Computed values

Formula	Space group	Functional	Remark	Near-Fermi-level density of states (DOS, window half-width ≈ 0.2 eV) [states/eV per atom]
iron diantimonide (FeSb2)	Pnnm	PBEsol	doubtful	0.492